Crystal & Symmetry & Case & Theory & Remark & Result & experiment \\
\hline
In6As5Sb & Cm & (010) face, film 13.1 angstroms in thickness & DFT-PBEsol & - & surface energy 0.56 J/m² & - \\
HfBiZn & P4/mmm & (110) face, film 4.6 angstroms in thickness & DFT-PBE & doubtful: the cells may differ in a second way, such as a distortion that only some of them made, so their differences needn't come from the stated change & work function 4.27 eV & - \\
Ca3Ag3As2P & P-6 & - & WC & doubtful: it includes the strain energy of another functional's geometry & energy of mixing from CaAgP and CaAgAs in the P-62m structure 0.415 meV/atom & - \\
CuAlCr4S8 & I-4m2 & - & DFT-PBE & - & lattice constant a 7.047 Å; lattice constant c 9.961 Å & - \\
CdSnS2 & R3m & sheet, 1 layer & r²SCAN+D3(BJ) & - & computed smallest direct gap 1.073 eV & - \\
Pd2Si & P-62m & (10-10) face, film 5.6 angstroms in thickness & revPBE & - & density of states within about 0.2 eV of the Fermi level 0.303 states/eV per atom & - \\
Si2GeN4 & P1 & - & DFT-PBE & - & hole mass (harmonic mean over directions) 1.477 m_e & - \\
YNbO4 & P21 & (100) face, film 5.1 angstroms in thickness & HSE03 & - & computed smallest direct gap 4.051 eV & bulk YNbO4 (C2/c): optical gap = 4.1 eV (absorbance spectrum) \\